According to HSE06 hybrid DFT, the neutral Se vacancy (3-fold site) in SnMo6Se8 Chevrel phase (30-atom simulation cell, with respect to the elemental phases) (remark: doubtful: it includes the strain energy of another functional's geometry) has an E_form of 2.49 eV.
According to HSE06 hybrid DFT, K substituting for Sr in SrZnF5 (C2/c) (1 in 4) (remark: doubtful: it includes the strain energy of another functional's geometry) has a substitution energy E_sub of 7.57 eV.
According to BLYP, the (001) surface of CsAlTe2 (C2/c) (11.9 Å film) has a calculated direct band gap of 2.470 eV.
According to HSE06 hybrid DFT, CuPt2 (P63/mmc, hexagonal) has a density of states within about 0.2 eV of the Fermi energy of 0.616 states/eV per atom.
At the r²SCAN+rVV10 level, Ru4Zr3Sc (R-3m, rhombohedral) shows a density of states within about 0.4 eV of the Fermi energy of 0.285 states/eV per atom.
At the HSE06 hybrid DFT level, a neutral Ga-on-P antisite (site 2 of 5) in Ga5AlP5Sb (Pmm2) (24-atom cell) (remark: doubtful) shows a calculated largest gap near E_F of 1.090 eV and a total magnetic moment per cell of 0.000 Bohr magnetons.
At the DFT (PBEsol) level, CaAgSb (Pnma) shows a ΔE_f of -0.72 eV/atom.
According to vdW-DF-cx, the (1 0 1) surface of Sc2O (I41/amd, tetragonal) (11.9 Å thick) has a calculated band gap of 0.00 eV.
At the DFT (PBEsol) level, Mn substituting for Zr in Hf3Zr3IrSb2 (P31m) (1 in 9) shows a substitution energy E_sub of 2.25 eV.
At the r2SCAN meta-GGA level, the (10-10) surface of Al5Mn (P6322, hexagonal) (12.4 Å thick) (remark: doubtful) shows a density of states within about 0.2 eV of the Fermi energy of 0.511 states/eV per atom.
At the r²SCAN+SOC level, Pd substituting for Au in AuPtTi6 (Pm-3, cubic) (1/4 substitution) shows a substitution energy E_sub of 0.32 eV.
According to DFT (PBEsol), the (11-20) surface of CuAgCo2 (R-3m, rhombohedral) (5.2 Å thick) has a surface energy of 1.73 J m⁻².
At the HSE06 hybrid DFT level, the (110) surface of Zr5Ru4Ni (P4/mmm) (4.5 Å film) shows a calculated band gap of 0.00 eV.
Measurements on BaMgGe (anti-PbFCl type, P4/nmm) find a density of 4.56 g/cm³ (from cell volume, X-ray). According to HSE06 hybrid DFT, BaMgGe (Pnma) has a crystal density of 4.577 g/cm³, a mean nearest-neighbor separation of 3.045 Å, a lattice parameter a of 8.222 Å, a cell length b of 4.806 Å, a lattice constant c of 8.605 Å and a mean Mg–neighbor distance (4 nearest neighbors) of 2.925 Å.
According to r²SCAN+SOC, the (001) surface of Y5Ir2 (C2/c) (10.6 Å film) has a work function of 3.18 eV.
At the TM level, Ni substituting for Ag in α′-InAg3 (dopant: Ni, 4.17%) (remark: doubtful) shows a density of states within about 0.4 eV of the Fermi energy of 0.348 states/eV per atom.
According to HSE06 hybrid DFT, neutral H in an interstitial position in ZnCs2F5 (P4/mmm, tetragonal) (supercell of 32 atoms) (remark: doubtful: the average over energy may be far from the value at the Fermi level itself, and can even change the other way) has a density of states within about 0.4 eV of the Fermi energy of 0.352 states/eV per atom.
At the r2SCAN meta-GGA level, TiTe4 (P4/mcc) shows a density of states within about 0.2 eV of the Fermi energy of 0.270 states/eV per atom.
At the r²SCAN+SOC level, N substituting for C in AuTi3C (Cmcm, orthorhombic) (1/6 substitution) (remark: doubtful: it includes the strain energy of another functional's geometry) shows a substitution energy E_sub of -1.96 eV.
According to DFT (PBEsol), ScNiLiAl (Imm2) has a density of states within about 0.4 eV of the Fermi energy of 0.769 states/eV per atom, an isotropic shear modulus μ (Hill approximation) of 52.39 GPa, a VRH Young's modulus of 132.7 GPa, a ν_VRH of 0.267, a v_L (polycrystal) of 6.420 km s⁻¹ and an isotropic aggregate V_S of 3.622 km s⁻¹.
At the HSE06 hybrid DFT level, Ga3PtRu2 (P4/mmm, tetragonal) shows a density of states within about 0.4 eV of the Fermi energy of 0.266 states/eV per atom.
According to WC, the (1 0 1) surface of Au3Ca2Sr (P4/mmm, tetragonal) (3.4 Å thick) has a work function of 1.87 eV.
According to DFT (PBEsol), Ra substituting for Rb in RbCuO (I4/mmm) (1 in 12) (remark: doubtful) has a total magnetic moment per cell of 0.333 Bohr magnetons and a maximum local spin moment of 0.007 Bohr magnetons.
At the HSE06 hybrid DFT level, the (1 0 0) surface of AuCs2Br7 (I4/mmm, tetragonal) (8.0 Å thick) shows a mean nearest-neighbor separation of 2.738 Å, a separation of the film's two opposite outermost atomic planes of 7.389 Å and a shortest nearest-neighbor distance of 2.447 Å.